Calculated properties

We ran RPBE on diffusion of the Si self-interstitial along the coincidence interface of tetragonal MoSi2(110) with N-terminated TiN(111) (4:9 lattice match, 0.1° rotation, strains of 0.9% and 0.6% in TiN) (remark: the same calculation in r2SCAN missed its lab check; an idealized interface) and found that its ΔE_seg (reference: same defect in bulk MoSi2, negative = segregation favored) is -5.44 eV.